Simulation summary

At the r²SCAN level, tetragonal AuAg$_2$Hf (space group I4/mmm, #139) (in the unit cell of TiAg$_2$Au) (remark: doubtful: it relaxed to a cell whose proportions differ from the given one's by over 8%) shows a density of electronic states g(E) within roughly 0.2 eV on either side of the Fermi level of 0.501 states/eV per atom and an average v$_F$ of 4.694 10⁵ m/s. At the r²SCAN level, Cu2IrAg (space group P4/mmm) (remark: without LO-TO splitting) shows a top zone-centre optical mode of 240 cm^-1. According to HSE, VIrRh (space group P63/mmc) (remark: without LO-TO splitting) has a top zone-centre optical mode of 287 cm^-1. According to PET-OMAD-S+D3(BJ) (machine-learned potential), monoclinic HgAgPSe$_4$ (space group Pc, #7) has a volume of 22.6 Å3/atom.